DFT results

At the DFT-PBEsol level, BaMg$_4$Si$_3$ (P4/mmm, tetragonal) shows a magnetic moment per atom of 0.00 μ_B/atom.
At the DFT (r2SCAN) level, the (211) surface of Ni2B (I4/mcm) (remark: on (211), next to Ni) shows a r²SCAN barrier height E$_b$ for dissociative chemisorption of gaseous H$_2$O of 0.29 eV, a r2SCAN H$_2$O* dissociation barrier of 0.96 eV, an E$_{TS}$(H$_2$O dissociation, r²SCAN) of 0.29 eV and a final-state energy for H$_2$O dissociation onto adjacent sites (r2SCAN) of -0.88 eV.
At the r²SCAN+rVV10 level, AsDy$_4$Te$_3$ (Cmmm, orthorhombic) shows an incompressibility of 72 GPa.
At the B3LYP level, As$_{16}$Mg$_7$PbZn$_{16}$ (C2/m, monoclinic) shows a magnetic moment per atom of 0.00 μ_B/atom.
According to r²SCANh, pyrochlore indium germanate has a magnetic moment per atom of 0.00 μ_B/atom.
According to DFT (r2SCAN), AsCoOY (P4/nmm, tetragonal) (remark: the magnetic order is undecided) has a magnetic moment per atom of 0.14 μ_B/atom.
According to r²SCAN+rVV10, GeNiSc$_2$ (P2$_1$/m, monoclinic) has a ρ of 5.15 g/cm3, an E$_{hull}$ (compound itself excluded from the hull) of 166 meV/atom, an atomisation energy per atom of 4.97 eV/atom and a DOS(E$_F$) of 0.67 per eV per atom.
According to DFT-PBEsol, TiTa8 (I4/mmm) has a V/N of 17.5 Å³ per atom.
At the DFT (r2SCAN) level, AlO$_2$Pt (R-3m, rhombohedral) shows a shear modulus of 123 GPa and a Young modulus of 315 GPa.
According to DFT (r2SCAN), O$_{32}$PrV$_8$Y$_7$ (I-4, tetragonal) (remark: 4f levels left out) has a calculated band gap of 3.20 eV.
According to hybrid DFT (HSE06), Ga$_4$HgSb$_4$Te (R3m, rhombohedral) has a calculated smallest valence-to-conduction band separation at the same k-point of 0.57 eV.
According to G0W0 with spin-orbit coupling, Ba3Al3N5 (P-1) has a calculated band gap of 3.04 eV.
At the r²SCAN+rVV10 level, O$_2$Rb$_2$Sn (P-1, triclinic) shows a magnetic moment per atom of 0.00 μ_B/atom.
According to DFT (r2SCAN), Sn$_4$Zr$_5$ (P6$_3$/mcm, hexagonal) has a shear modulus of 69 GPa and a Young modulus of 171 GPa.
At the DFT (r2SCAN) level, the CuSb$_2$Y(111) surface (P4/nmm, tetragonal) shows a work function Φ of 4.27 eV.
At the DFT (r2SCAN) level, the (01-12) surface of strontium magnesium tantalate (Sr$_3$MgTa$_2$O$_9$) (P-3m1, trigonal) (remark: may be polar) shows a specific surface energy of 1.72 J/m^2.
According to DFT (r2SCAN), AlRuSc (P-6m2, hexagonal) has an incompressibility of 126 GPa.
According to DFT (r2SCAN), a neutral Sr vacancy in AgBaSr$_2$ (Pnma, orthorhombic) (Sr-rich) has a formation energy E$_f$ of 1.08 eV.
According to the study of a defect (r²SCAN+rVV10, against HSE06's band edges), a N interstitial in rock-salt lead selenide (Fm-3m, cubic) has a defect formation energy at mid-gap under the most favorable growth conditions of 3.79 eV and an interstitial E$_f$ at E$_F$ = E$_g$/2 (elemental chemical potential) of 2.76 eV.
At the DFT (r2SCAN) level, the Hg$_3$Rh$_2$Sc$_3$(21-31) surface (P-62m, hexagonal) shows a specific surface energy of 1.25 J/m^2.
At the the study of a defect in DD-RSH-CAM (with r²SCAN+rVV10's lattice and size correction) level, a Cd interstitial in cinnabar mercury telluride shows a DD-RSH-CAM donor transition level below the conduction band minimum of 0.03 eV and a deepest defect level from the nearest band edge (DD-RSH-CAM) of 0.03 eV.
When ZrMo2O8 (C2/c) is measured, the density is 4.771 g/cm³ (monoclinic, powder, X-ray density, X-ray diffraction). At the r²SCANh level, β-zirconium molybdate shows a calculated smallest valence-to-conduction band separation at the same k-point of 4.27 eV, a calculated band gap with SOC of 4.18 eV, a ρ of 4.78 g/cm3 and an E$_{hull}$ (compound itself excluded from the hull) of -12 meV/atom.
According to DFT (r2SCAN), TiZr$_3$ (Pm-3m, cubic) has an incompressibility of 86 GPa.
At the DFT (r2SCAN) level, ScHf6N (C2/c) shows a γ (most stable face and termination) of 1.73 J/m^2.